Simulation summary

compound & space group & case & theory & remark & result \\
\hline
substrate-free film of 2 cation layers cut parallel to (0001) from a wurtzite-type ZnO crystal (P63mc) & - & 2×2 in-plane cell, positive termination decorated with F⁻ and negative termination with H⁺, 2 of each per 36 Å² & HSE06 on r2SCAN+rVV10 geometries & this method missed its lab check; sensitive to the arrangement of H; the k-mesh can miss a band edge & IP (bulk VBM, P⁺ surface) 7.66 eV; ionisation energy from the bulk band edge (polarisation's negative face) 6.06 eV \\
thermal ALD of Co on Co(0001) from CoCl2, then O2, then H2 & - & doses: 10 Pa for 2 s then 100 Pa for 10 s then 100 Pa for 10 s, with 5 s purges & a mean-field microkinetic model on rev-vdW-DF2 (worse than guessing on published processes) & this model missed its lab check; growth may be false or begin too cold, as the functionals may put it too far downhill; may miss an oxide, with no Hubbard U; by-products leave only because the model's crowding weakens their binding; self-limited growth & net Co loading per cycle at T = 300 °C 4.5 atoms/nm² \\
zinc-blende indium arsenide & - & point defect $\mathrm{Si_{i}}$ & r2SCAN+rVV10 with HSE06 band edges + a hydrogenic model with r2SCAN's band mass & a lower state may be missing; spin-orbit coupling matters here, and is left out; this method missed its lab check & trap level E$_{t}$ − E$_{v}$ (1+/2+) 0.41 eV; trap depth E$_{c}$ − E$_{t}$ (1+/2+) 0.01 eV; trap level E$_{t}$ − E$_{v}$ (0/1+) 0.42 eV; trap depth E$_{c}$ − E$_{t}$ (0/1+) 0.00 eV \\
InGaZnO$_{4}$ (IGZO) & P2/m, No. 10 & point defect $\mathrm{Se_{O}}$, row-ordered Ga/Zn, charge state +2, at the O site coordinated by 2 Ga (1.90 Å) and 2 Zn (1.99–2.34 Å) & DFT (r2SCAN) & - & atoms-in-molecules (AIM) charge of one indium atom 3.2 Å from the defect's center 1.94 e; atoms-in-molecules (AIM) charge of one oxygen atom 3.4 Å from the defect's center -1.29 e; atoms-in-molecules (AIM) charge of one oxygen atom 3.5 Å from the defect's center -1.29 e; atoms-in-molecules (AIM) charge of one indium atom 4.0 Å from the defect's center 1.94 e; atoms-in-molecules (AIM) charge of one oxygen atom 4.8 Å from the defect's center -1.26 e \\
hydrogen at the coincidence-lattice interface between the (0001) face of Ru and the (001) face of TiN & - & area per solute 1.01 nm², supercell with 16:11 surface cells, rotation angle 4.3°, in-plane strains in TiN of 3.1% and -0.2% & DFT (r2SCAN) & not checked against measurements; an idealized interface, with no sites tried inside the TiN & surface segregation energy of an interstitial solute from bulk Ru onto the TiN fracture surface (< 0 when bound) -0.07 eV \\
amorphous In-Ga-Zn oxide (In:Ga:Zn = 2:2:1) & - & Zn atom (bonded to 5 O; to 6 O without the defect; 2.67 Å from the defect) at interstitial H (charge -1; as a hydroxyl; nearest metals Zn at 2.3 Å, Zn at 2.4 Å, Ga at 2.7 Å, Zn at 2.7 Å and Ga at 2.7 Å) & LAK on r2SCAN geometries & such values missed their lab check; a learned potential made the glass; the structure isn't a minimum in HSE06; metals trap two of the electrons, and in HSE06 such forms are almost never as stable as charge +1 & ⁶⁷Zn quadrupole coupling constant (C_Q) -28.6 MHz \\
the gas-phase dissociative ionization e⁻ + nPrCHO → CH2CHO⁺ (rearranged) + C2H5 + 2 e⁻ & - & parent molecule: butanal & CCSD(T)//ωB97X-D3(BJ) & - & thermodynamic threshold (T = 0 K) 12.56 eV \\
c-silicon & - & $\mathrm{As_{Si}}$–$\mathrm{N_{i}}$ pair, charge +1, spin 1/2, about C1 symmetry, nucleus: Si with 1 N at 1.74 Å and 3 Si at 2.29 to 2.63 Å, with the most spin & hybrid DFT (HSE06) & this charge is never the stable one & spin density integrated over the atom's Voronoi cell 0.425 electrons; integrated s spin density inside the atomic PAW sphere 0.022 electrons; p contribution to the site's PAW-sphere spin magnetisation 0.149 electrons; d contribution to the site's PAW-sphere spin magnetisation 0.002 electrons \\